At the HSE06 on r2SCAN geometries level, an O atom (bonded to 3 Ga; 3.68 Å from the defect) at an O vacancy with two H 2.7 and 4.2 Å away (charge +2; as one H on metal and a hydroxyl; the missing O was bonded to 3 Ga; the metals nearest to the vacant site are Ga at 2.0 Å, Ga at 2.1 Å, Ga at 2.4 Å, Ga at 2.8 Å and Ga at 3.4 Å) in amorphous Ga-Zn oxide (Ga:Zn = 5:1) (remark: such values missed their lab check; a learned potential made the glass) shows a quadrupole coupling C_Q of ¹⁷O of 4.95 MHz.